Simulation summary

Cs₃IBr₂ (P6̄m2, #187) by GGA-PBE → elastic constant C33 19.99 GPa, elastic constant C44 5.08 GPa, isotropic Poisson ratio (VRH) 0.305, speed of sound (longitudinal, polycrystalline) 2.049 km s⁻¹, transverse wave speed c_T in a polycrystalline solid 1.084 km s⁻¹, Debye characteristic temperature from elastic data 95.70 K